First-principles data

Ga-Zn-O in the amorphous phase (Ga:Zn at. ratio 5:1), O atom (bonded to 2 Ga and 1 Zn; 2.89 Å from the defect) at interstitial H (charge -1; as H on metal; nearest metals Ga at 1.7 Å, Zn at 1.7 Å, Ga at 3.0 Å, Ga at 3.1 Å and Ga at 3.2 Å); LAK on r²SCAN geometries (remark: such values missed their lab check; a learned potential made the glass; usually not the lowest form at this charge; includes a lasting rearrangement of the glass); ¹⁷O NMR quadrupolar coupling parameter C_Q 4.78 MHz
amorphous In-Ga-Zn oxide (In:Ga:Zn = 2:3:1), O atom (bonded to 1 In, 2 Ga and 1 Zn at 1.88 to 2.32 Å), defect-free, quenched sample 8; r²SCAN with semicore states (remark: such values missed their lab check; a learned potential made the glass); ¹⁷O NMR quadrupolar coupling parameter C_Q 2.37 MHz
In-Zn-O in the amorphous phase (In:Zn at. ratio 1:1), O atom (bonded to 1 In and 3 Zn; 3.35 Å from the defect) at an O vacancy (charge 0; the missing O was bonded to 1 In and 2 Zn; nearest metals Zn at 1.7 Å, In at 1.8 Å, Zn at 2.3 Å, Zn at 3.4 Å and Zn at 3.5 Å); LAK on r²SCAN geometries (remark: such values missed their lab check; a learned potential made the glass; the structure isn't a minimum in HSE06); ¹⁷O NMR quadrupolar coupling parameter C_Q -1.46 MHz
Ga-Zn-O in the amorphous phase (Ga:Zn at. ratio 2:1), O atom (bonded to 2 Ga and 2 Zn; 3.14 Å from the defect) at interstitial H (charge -1; as H on metal; nearest metals Zn at 1.6 Å, Zn at 1.7 Å, Zn at 2.8 Å, Ga at 3.0 Å and Zn at 3.1 Å); r2SCAN (remark: such values missed their lab check; a learned potential made the glass; usually not the lowest form at this charge); ¹⁷O NMR quadrupolar coupling parameter C_Q 2.64 MHz; asymmetry parameter η of the electric field gradient tensor 0.81